formula & symmetry & case & functional & remark & result \\
\hline
cubic AuNb$_{3}$ & Pm-3n & - & PBE & - & electronic density of states near the Fermi level (within about 0.2 eV) 1.402 states/eV per atom \\
WTiGe2 & Pmm2 & - & WC & - & electronic density of states near the Fermi level (within about 0.2 eV) 0.421 states/eV per atom; mean Fermi speed 5.655 10⁵ m/s \\
monoclinic GePtSiV & Pm & -1.5% biaxial strain parallel to (001) & PET-OMat-S (machine-learned potential) & - & atomic volume 15 Å^3/atom \\
TaCo6Ge6 & P6/mmm & -2% uniaxial strain along [1-100] & PBE & - & atomic volume 13 Å^3/atom \\
Ba2TiSnO6 & P4/mmm & +2.4% uniaxial strain along [001], other dimensions held & PBE & doubtful & m$_{h}$* (harmonic average over directions) 1.181 m_0 \\
L12 AgPt$_{3}$ & Pm-3m & - & LAK & - & formation energy from the elements 0.0 eV per atom \\
hexagonal InN$_{2}$Sc & P-6m2 & ε = +3.6% along [0001], all other strain components zero & PBE & - & total energy per atom referenced to zero strain 10.43 meV atom⁻¹; uniaxial stress σ (positive in tension) 6.292 GPa \\
HfS$_{2}$ & - & two-dimensional crystal & PBEsol & - & IP 6.3 eV \\
monoclinic Al$_{2}$COZr$_{6}$ & C2/m & -1.2% biaxial strain parallel to (001) & PBEsol & - & cell length a 11.26 Å; lattice constant b 3.329 Å; unit-cell parameter c 9.060 Å; mass density 6.154 g/cm^3; mean nearest-neighbour (NN) spacing 2.377 Å; shortest bond length from C to its first coordination sphere 2.256 Å \\
T2-Al$_{2}$C$_{2}$Mg & - & +2.4% biaxial strain parallel to (0001) & PBEsol & - & m$_{e}$* 0.36 m_0 \\
tetragonal HfSe$_{8}$Sn$_{3}$ & P-4m2 & - & PBEsol & - & electronic density of states near the Fermi level (within about 0.4 eV) 0.263 states/eV per atom \\
In$_{2}$Te$_{4}$Zn & - & two-dimensional crystal & PBE & doubtful & IP 5.8 eV \\
tetragonal Ba$_{2}$HfO$_{6}$Ru & P4/mmm & +1.6% biaxial strain parallel to (001) & PBEsol & not the ground state & electronic density of states near the Fermi level (within about 0.2 eV) 0.376 states/eV per atom; spin polarisation of the electronic states near the Fermi level -15.75 %; highest spin moment of any atom 1.286 μB; mean in-plane stress σ$_{∥}$ (positive = tensile) 4.628 GPa \\
orthorhombic Al$_{4}$As$_{4}$InSb & Imm2 & under uniaxial strain of -1.2% in the [100] direction & LDA & - & cell length a 4.066 Å; lattice constant b 4.117 Å; unit-cell parameter c 29.24 Å; mass density 4.371 g/cm^3; mean nearest-neighbour (NN) spacing 2.486 Å; shortest bond length from Al to its first coordination sphere 2.451 Å \\
monoclinic Ga$_{3}$InSe$_{4}$ & Cm & +0.8% biaxial strain parallel to (100) & rev-vdW-DF2 & doubtful: the gap is so narrow that the bands may be inverted & m$_{h}$* (harmonic average over directions) 0.096 m_0 \\
monoclinic HfO$_{4}$Si & P2 & applied [001]–[010] shear of +4.5% & PBEsol & - & m$_{e}$* 0.60 m_0 \\